Simulation summary

* lithium silver nickel telluride LiAgNiTe2 (C2/m): DFT-PBE N(E) within ~0.2 eV of EF 0.575 states/eV per atom
* S5 Se3 W4 (P3m1): PBE+D3(BJ) mh* (harmonic average over directions) 0.919 m_e
* Li2FeP2Se6 (P312): PET-OMat-S (machine-learned potential) C44 11.51 GPa, νH 0.271, longitudinal sound velocity vl (polycrystalline) 3.708 km s⁻¹, polycrystalline shear wave velocity 2.078 km s⁻¹, Debye characteristic temperature from elastic data 244.8 K
* titanium aluminum oxide TiAlO3 (R3c): MACE-MPA-0 (machine-learned potential) K0 197 GPa
* LaIn3 (Pm-3m): MACE-MPA-0 (machine-learned potential) average volume per atom 28 Å^3/atom
* cubic NaTaO3 (Pm-3m): DFT (LDA) (remark: doubtful) electron effective mass 0.38 m_e
* Ge4 Si1 Sn5 (Cm): DFT-r2SCAN minimum distance from Sn to its nearest neighbors 2.620 Å, distance from Sn to its farthest first-shell neighbor 2.833 Å
* Mo1 S3 Se1 W1 (P3m1), -3% [0001] uniaxial strain: HSE06@PBE computed band gap Eg 1.0 eV
* zinc tin oxide Zn2SnO4 (Pbam), +1% biaxial strain parallel to (001), zero out-of-plane strain: LAK electron effective mass 0.22 m_e [observed: unstrained Zn2SnO4 (Fd-3m): electron mass = 0.23 m_e]
* silver indium iodide AgInI2, two-dimensional structure, ε = +1.6% along the shortest lattice translation, zero transverse strain: LAK computed direct gap Eg,dir 2.617 eV
* palladium sulfide PdS2 (Pbca), ε_biax = +1% in the (001) plane: PBE+D3(BJ) (remark: doubtful) N(E) within ~0.4 eV of EF 0.249 states/eV per atom, energy relative to the unstrained structure 1.898 meV per atom
* TaFeGe (P-62m), on the lattice of CrFeGe: DFT-r2SCAN magnetic moment per atom 0.5 μB/atom